First-principles data

formula & system & theory & remark & result \\
\hline
reaction Si3H8* → SiH3SiH2* + SiH3* on Si-terminated tetragonal MoSi2(112) precovered with 12.1 O per nm² & lateral cell area: 1.24 nm² & harmonic transition-state theory on r²SCAN+rVV10//rev-vdW-DF2 & the same calculation in rev-vdW-DF2 missed its lab check on clean surfaces' barriers; the surface itself rearranges; the layer has a lower arrangement that the search missed; may include a further rebuilding of the surface; a lower path, on which other bonds change too, may exist; only an estimate, as no saddle converged & log10 k$_{fwd}$ (s⁻¹) at 200 °C -1.8; log10 k$_{fwd}$ (s⁻¹) at 300 °C 0.6; log10 k$_{fwd}$ (s⁻¹) at 400 °C 2.4; log10 k$_{b}$ (s⁻¹ per site, unit coverages) at 300 °C 1.7 \\
interstitial O$_{2}$ in amorphous Ga-Zn-O (Ga:Zn = 1:2) & site beside a cavity, triplet O$_{2}$ when q = 0, no metal–O bond at either end, n-type limit with E$_{F}$ at the CBM, vs. O$_{2}$ gas & HSE & a learned potential made the glass; not checked against measurements, and a related check on crystals missed; without dispersion; one site in one model; includes a lasting rearrangement of the glass & formation energy in charge state -2 -1.15 eV \\
*CNC(CH3)NCHO → *CNC(CH3)NCO + *H over Ir(111) & - & harmonic transition-state theory on optB88-vdW//rev-vdW-DF2 & the same calculation in rev-vdW-DF2 missed its lab check on barriers & log10 k$_{fwd}$ (s⁻¹) at 200 °C 5.8; log10 k$_{fwd}$ (s⁻¹) at 300 °C 7.0; log10 k$_{fwd}$ (s⁻¹) at 400 °C 8.0; log10 k$_{b}$ (s⁻¹ per site, unit coverages) at 300 °C 3.5 \\
gaseous MoOF4⁻ & doublet, anion of: tetrafluorooxomolybdenum & ωB97X-D3(BJ) & - & Mo–O interatomic distance 1.657 angstrom; central atom–ligand distance d(Mo–F) 1.920 angstrom; θ$_{min}$(F–Mo–F) 84 deg; ∠(F–Mo–F)_max 144 deg; bond angle ∠(F–Mo–O) 108 deg \\
interstitial-type H defect near the boundary of non-crystalline ZrO$_{2}$ on non-crystalline SiO$_{2}$ & 1.3 Å from interface 1 in a-SiO$_{2}$, bonded to 1 O for q = +1 and to 1 Si for q = -1 & HISS & one site in one model; a metastable level in HSE06; the H stays a proton, with its electrons on the stack's own atoms; its depth differs with its charge; the same calculation in HSE06 missed its lab check & Fermi level above the amorphous ZrO$_{2}$ VBM at which charge states 0 and -1 have equal formation energy 2.85 eV \\
a-InGaZnO$_{4}$ (low density, 5.53 g/cc) & O atom (bonded to 2 In and 1 Ga; 3.36 Å from the defect) at an O vacancy holding two H (charge 0; as two H on metals; the missing O was bonded to 1 In and 2 Ga; nearest metals Ga at 1.6 Å, In at 2.2 Å, Ga at 2.5 Å, Zn at 2.9 Å and Ga at 3.6 Å) & HSE06 on r²SCAN geometries & such values missed their lab check; a learned potential made the glass & oxygen-17 quadrupolar coupling C_Q 4.95 MHz \\
the aqueous cleavage of the Si-O bond of SiF3-OSi(OH)3 (a cluster model of SiO2) by H3PO4 with H3O⁺ & 3 further explicit waters, etchant at 1 mol/L, its parts already together, associative path & ωB97M-V/SMD//B3LYP-D4 & this method missed its lab check & electronic energy of the pre-reaction complex with respect to the separated reactants -45.2 kJ/mol; ΔE$_{elec}$ of TS1 (Si–O formation, H transfer) vs. separated reactants -45.2 kJ/mol; electronic energy ΔE of the first intermediate (an adduct) with the separated reactants as zero -58.4 kJ/mol; E$_{el}$(TS2, Si–O forming) − E$_{el}$(separated reactants) -42.3 kJ/mol; ΔE$_{elec}$ of INT2 (adduct) vs. separated reactants -51.4 kJ/mol; electronic energy of the adduct (third intermediate) referenced to the infinitely separated reactants -44.4 kJ/mol \\
D03 Ni$_{3}$Sb & structure optimized with r2SCAN & GGA-PBEsol & the lattice has imaginary phonons at 295 K in one or more functionals & ρ₀λ product (constant mean free path approximation) 6.77 ×10⁻¹⁶ Ω m² \\